Simulation summary

La:HfO₂ in the antipolar Pbca phase, 6.25 cation% La, with compensating V_O on 1.56% of O sites, lattice-matched to the polar phase's (111) plane under +3% biaxial strain, own minimum-energy orientation, cation disorder from a single Hf₃₀La₂O₆₃ SQS | r2SCAN+rVV10 | mean q_B(La) 2.16 e | mean q_B(Hf) 2.73 e | mean q_B(O) -1.37 e
La:HfO₂ in the antipolar Pbca phase, 12.5 cation% La, with compensating V_O on 3.12% of O sites, lattice-matched to the polar phase's (111) plane under +2% biaxial strain, own minimum-energy orientation, cation disorder from a single Hf₂₈La₄O₆₂ SQS | r2SCAN+rVV10 | mean q_B(La) 2.15 e | mean q_B(Hf) 2.72 e | mean q_B(O) -1.37 e
ZrO₂ in the monoclinic P21/c phase, La substituting on 6.25% of cation sites and Cl on 3.12% of anion sites, cell and ions relaxed to zero stress, single Zr₃₀La₂O₆₂Cl₂ SQS cell | r2SCAN+rVV10 | mean q_B(La) 2.15 e | mean q_B(Zr) 2.67 e | mean q_B(O) -1.34 e | mean q_B(Cl) -0.71 e
La- and Ta-codoped o-ZrO₂ (Pca2₁), La at 6.25% and Ta at 6.25% of the cation sublattice, lattice-matched to the polar phase's (001) plane under 0% biaxial strain, own minimum-energy orientation, cation disorder from a single Zr₂₈La₂Ta₂O₆₄ SQS | r2SCAN+rVV10 | mean q_B(La) 2.15 e | mean q_B(Zr) 2.69 e | mean q_B(Ta) 3.03 e | mean q_B(O) -1.34 e